DFT results

Cs4GaVP4 [I222]
functional: PBEsol
remark: doubtful: it includes the strain energy of another functional's geometry
enthalpy of formation: -0.5 eV atom⁻¹

tetragonal NiCoZrSi₂ [#119]
functional: PBEsol
enthalpy of formation: -0.9 eV atom⁻¹

orthorhombic CuCo [#74]
functional: PBEsol
enthalpy of formation: 0.2 eV atom⁻¹

rhombohedral MnZnSeTe [#166], ferromagnetic order
functional: LDA
enthalpy of formation: -0.1 eV atom⁻¹